Computed values

According to r2SCAN meta-GGA, GePt2Sc (P6_3/mmc, hexagonal) has a mass per unit volume of 12.38 g cm⁻³, a formation energy with respect to competing phases of 29 meV/atom, a crystal binding energy relative to isolated atoms of 5.83 eV per atom and a DOS at E_F of 0.33 per eV per atom.
According to r2SCAN meta-GGA, KHg (P-1) has a mass per unit volume of 5.32 g cm⁻³, a crystal binding energy relative to isolated atoms of 0.92 eV per atom and a DOS at E_F of 0.365 per eV per atom. Measurements on KHg (P-1) find a density of 5.41 g/cm³ (KHg type, triclinic, X-ray density, calculated from measured cell).